Computed values

ZrNbVMn intermetallic in Pmma, orthorhombic, (2,2) superlattice by PBEsol -> ΔH_f 0.02 eV per atom
ScNi4Au intermetallic in F-43m, cubic by r2SCAN -> cell volume per atom 12.9 Å^3/atom